{"compound": "Bi2Sb2SeSTe4", "system": "sheet", "method": "PBE", "remark": "doubtful", "E_vac − E_VBM [eV]": 5.74}